Calculated properties

Task: estimate the r2SCAN meta-GGA result for Mg7SiN6 (space group Ibam) (remark: without LO-TO splitting).
Answer: top optical phonon 864 cm⁻¹

Q: What does r2SCAN+rVV10 give for wurtzite MgTe (space group P63mc) (remark: without LO-TO splitting)?
A: The top optical phonon is 269 cm⁻¹.

Q: What does r2SCAN meta-GGA give for Na5Y4Si4O16F (space group I-4) (remark: without LO-TO splitting)?
A: The top optical phonon is 977 cm⁻¹.

Task: estimate the r2SCAN meta-GGA result for Hf3Nb2Ga3 (space group P63/mcm) (remark: without LO-TO splitting).
Answer: top optical phonon 290 cm⁻¹

Q: What does r2SCAN meta-GGA give for Tl2C2O4 (space group P21/c) (remark: without LO-TO splitting)?
A: The top optical phonon is 1589 cm⁻¹.

Q: What does r2SCAN meta-GGA give for K3Pr(PO4)2 (space group P21/m) (remark: has imaginary modes; without LO-TO splitting)?
A: The top optical phonon is 1102 cm⁻¹.

Task: estimate the r2SCAN meta-GGA result for BaGd2O4 (space group Fd-3m) (remark: without LO-TO splitting).
Answer: top optical phonon 545 cm⁻¹

Q: What does r2SCAN+U give for La2FeSbO7 (space group Imma) (remark: without LO-TO splitting)?
A: The top optical phonon is 712 cm⁻¹.

Q: What does r2SCAN+U give for CaW2O6 (space group C2/m) (remark: without LO-TO splitting)?
A: The top optical phonon is 764 cm⁻¹.

Q: What does r2SCAN+rVV10 give for VMo2Se2S4 (space group P3m1) (remark: has imaginary modes; without LO-TO splitting)?
A: The top optical phonon is 465 cm⁻¹.

Q: What does r2SCAN meta-GGA give for half-Heusler TiPdSn (remark: without LO-TO splitting)?
A: The top optical phonon is 218 cm⁻¹.

Q: What does r2SCAN+U give for CoBPO4(OH)2 (space group P3121) (remark: without LO-TO splitting)?
A: The top optical phonon is 3716 cm⁻¹.

Q: What does r2SCAN meta-GGA give for Mg2NbN3 (space group C2/m) (remark: has imaginary modes; without LO-TO splitting)?
A: The top optical phonon is 706 cm⁻¹.

Q: What does r2SCAN meta-GGA give for NiAs-type MoN (space group P63/mmc) (remark: has imaginary modes; without LO-TO splitting)?
A: The top optical phonon is 610 cm⁻¹.

Task: estimate the r2SCAN meta-GGA result for Cs4Mg3F10 (space group Cmce) (remark: without LO-TO splitting).
Answer: top optical phonon 541 cm⁻¹

Task: estimate the r2SCAN+rVV10 result for ReOF4 (space group C2/c) (remark: without LO-TO splitting).
Answer: top optical phonon 1128 cm⁻¹

Task: estimate the r2SCAN+U+rVV10 result for K3NaFeCl6 (space group C2/c) (remark: without LO-TO splitting).
Answer: top optical phonon 245 cm⁻¹

Q: What does r2SCAN meta-GGA give for La4S7 (space group I-42m) (remark: has imaginary modes; without LO-TO splitting)?
A: The top optical phonon is 275 cm⁻¹.

Task: estimate the r2SCAN+rVV10 result for SbF4 (space group P21/c) (remark: without LO-TO splitting).
Answer: top optical phonon 701 cm⁻¹

Task: estimate the r2SCAN meta-GGA result for BiNiIO6 (space group P-31c) (remark: without LO-TO splitting).
Answer: top optical phonon 715 cm⁻¹

Q: What does r2SCAN+rVV10 give for Cs2MnSnTe4 (space group Fddd) (remark: without LO-TO splitting)?
A: The top optical phonon is 209 cm⁻¹.

Q: What does r2SCAN meta-GGA give for Mg2SnGeN4 (space group Pmn21) (remark: without LO-TO splitting)?
A: The top optical phonon is 729 cm⁻¹.

Q: What does r2SCAN meta-GGA give for LaAg2BiO2Se2 (space group P4mm) (remark: without LO-TO splitting)?
A: The top optical phonon is 425 cm⁻¹.

Task: estimate the r2SCAN meta-GGA result for Zn2Sc2O5 (space group R3m) (remark: without LO-TO splitting).
Answer: top optical phonon 690 cm⁻¹

Task: estimate the r2SCAN meta-GGA result for Y2AgBiO6 (space group R3) (remark: without LO-TO splitting).
Answer: top optical phonon 592 cm⁻¹

Q: What does r2SCAN+U give for CoMn2SiO4 (space group Cm) (remark: without LO-TO splitting)?
A: The top optical phonon is 894 cm⁻¹.

Task: estimate the r2SCAN meta-GGA result for BiSc(PO4)2 (space group P-3m1) (remark: has imaginary modes; without LO-TO splitting).
Answer: top optical phonon 1132 cm⁻¹

Q: What does r2SCAN meta-GGA give for ScGe2TaO8 (space group I-4m2) (remark: without LO-TO splitting)?
A: The top optical phonon is 938 cm⁻¹.

Task: estimate the r2SCAN meta-GGA result for Ca2MgP2 (space group Cmc21) (remark: without LO-TO splitting).
Answer: top optical phonon 362 cm⁻¹

Q: What does r2SCAN+rVV10 give for RbNa2TaSe4 (space group I-42m) (remark: has imaginary modes; without LO-TO splitting)?
A: The top optical phonon is 276 cm⁻¹.

Task: estimate the r2SCAN meta-GGA result for Ba2HfO4 (space group Pbam) (remark: has imaginary modes; without LO-TO splitting).
Answer: top optical phonon 625 cm⁻¹

Q: What does r2SCAN meta-GGA give for Ba2Ge5Si3O18 (space group P-6) (remark: without LO-TO splitting)?
A: The top optical phonon is 1088 cm⁻¹.